r2SCAN+rVV10 gives polar orthorhombic (Pca21) Hf$_{0.5}$Zr$_{0.5}$O$_2$ with Ti on 12.5% of the cation sites (fully relaxed (zero stress), one Hf$_{14}$Zr$_{14}$Ti$_4$O$_{64}$ SQS realization, single ferroelectric domain, Voigt axes 1 ∥ long lattice vector and 3 ∥ P counted from fluorite) (remark: functionals disagree widely) a clamped-ion term e33^(0) of 0.66 C/m2 and an internal-relaxation part of the piezoelectric stress coefficient e33 of -2.89 C/m2.
HSE06-D3//r2SCAN+rVV10 predicts that atomic H adsorbed on AlN(10-10), with one OH on each top Al and one H on each top N (coverage 1.08 per nm²) (remark: not checked against measurements; the surface is metastable, as it has a lower form) has an adsorption energy, negative when adsorption is favourable of -0.05 eV and an E$_{ad}$ referenced to 0.5 H$_2$ of 2.21 eV.
DD-r2SCAN gives a Li-for-Hf substitution (LiHf) in baddeleyite-type hafnia (total spin moment of 1 μB in the 0 charge state and 0 μB in the -1 charge state) (remark: such values missed their lab check) a classical (Franck-Condon) emission energy for radiative electron capture at charge 0 of 3.00 eV and a vertical photoionisation energy for electron release from charge state -1 of 6.15 eV.
harmonic transition-state theory on optB88-vdW//rev-vdW-DF2 gives loss of one H atom from adsorbed CH$_2$NH$_2$ to the surface, forming CHNH$_2$* and H*, on Al-terminated CuAl$_2$(001) (θ phase) (remark: the same calculation in rev-vdW-DF2 missed its lab check on barriers) a log10 of the forward rate constant in s⁻¹ at 200 °C of -1.4, a log10 of the forward rate constant in s⁻¹ at 300 °C of 1.1, a log10 of the forward rate constant in s⁻¹ at 400 °C of 2.9 and a log10 of the reverse rate coefficient in s⁻¹ per surface site at 300 °C, for unit coverages of the reacting species of -0.8.